Simulation summary

AlB2-type HfB2, neutral O_i, 24-atom simulation cell by DFT (PBE) => mean density of states in a window of roughly ±0.4 eV centred on E_F 0.142 states/eV per atom
ZrSnS2Se2 in Pm, nanosheet, 1L by PBE+D3(BJ) (remark: doubtful) => workfunction 6.02 eV
galena (PbS) in Fm-3m by revPBE => calculated direct band gap 0.560 eV [expt.: smallest direct gap = 0.41 eV (rocksalt, 300 K)]
Ta4Co2N in Fd-3m, Mn_Co, 1/8 substitution by DFT (PBE) => substitutional energy 0.30 eV
Ti3SiC4 in P-43m by DFT (PBEsol) => density ρ 3.722 g/cm3, average distance from each atom to its closest neighbor 1.956 Å, length of lattice vector a 4.611 Å, mean nearest-neighbour (NN) distance of silicon for a coordination number of 4 1.915 Å, mean nearest-neighbour (NN) distance of titanium for a coordination number of 4 2.025 Å
BaMg2 (10-10) in P63/mmc, slab thickness = 11.4 Å by DFT (PBEsol) => surface energy σ 0.52 J/m²
RuCoPd2Si8 in P2/m by DFT (r2SCAN) => mean density of states in a window of roughly ±0.4 eV centred on E_F 0.251 states/eV per atom
Ni2GaSb (100) in Pmn21, slab thickness = 3.7 Å by DFT (PBEsol) => surface energy σ 1.23 J/m²
In2GaP2As in Imm2, (010) surface, 18.3 Å film by DFT (LDA) => E_vac − E_CBM 4.36 eV
hexagonal NbSi2 by PET-OMat-S (machine-learned potential) => ΔE_f -0.54 eV/atom [expt.: formation enthalpy = -138.1 kJ/mol (hexagonal, 298 K)]
C14 Fe2W, Mn_Fe (site 1 of 2), x_Mn = 12.5% by DFT (PBE) (remark: doubtful) => mean density of states in a window of roughly ±0.4 eV centred on E_F 1.117 states/eV per atom, spin polarization near the Fermi level 1.58 %, net μ_spin per cell 3.636 μB, maximum spin magnetic moment on a single atom 1.433 μB
Ga4TeSeS2 in P3m1, Sb substituting for Te, 1 in 4 by SevenNet-0+D3(BJ) (machine-learned potential) => substitutional energy 0.76 eV